[HSE] monoclinic HfO2, H interstitial paired with a Ba-on-Hf substitution, charge state 0, total spin 1/2, approximate point group C1 (remark: this charge is never the stable one): net unpaired spin on all barium atoms combined = 0.02 electrons, net unpaired spin on all hydrogen atoms combined = 0.00 electrons, net unpaired spin on all hafnium atoms combined = -0.03 electrons, net unpaired spin on all oxygen atoms combined = 1.01 electrons